{"compound": "SnHfTe4", "space_group": "#164", "system": "at 8 GPa", "method": "rev-vdW-DF2", "density of states within about 0.4 eV of the Fermi level [states/eV per atom]": 0.429}
{"compound": "Ag3V", "space_group": "#221", "method": "r2SCAN+rVV10", "density of states within about 0.2 eV of the Fermi level [states/eV per atom]": 0.501, "mean Fermi velocity [10⁵ m/s]": 3.936, "spin polarisation near the Fermi level [%]": 24.79, "largest spin moment on one atom [μB]": 2.786}
{"compound": "BiOsCa2O6", "space_group": "#148", "method": "DFT-r2SCAN", "volume [Å³/atom]": 14}
{"compound": "Au2Ti2C", "space_group": "#166", "method": "DFT-HSE06", "lowest optical phonon at the zone centre (negative if imaginary) [cm⁻¹]": 51.56}